Simulation summary

BaMg2In3 (Cmcm) by r2SCAN → N_5d(E_F) of Ba in states/(eV·Ba atom) 0.81, N_5s(E_F) of In in states/(eV·In atom) 0.15, N_5p(E_F) of In in states/(eV·In atom) 0.51
U2Ir3Si5 (Ibam) by r2SCAN → distance between the nearest iridium and silicon atoms 2.34 Å, distance between the nearest uranium and silicon atoms 2.98 Å
BiTa7O19 (P6322) by r2SCAN → in-plane (ab) hole effective mass 1.8 m_e
yttrium palladium antimonide Y6PdSb2 (P-62m, #189) by r²SCAN+rVV10 → calculated E_gap with SO coupling 0.00 eV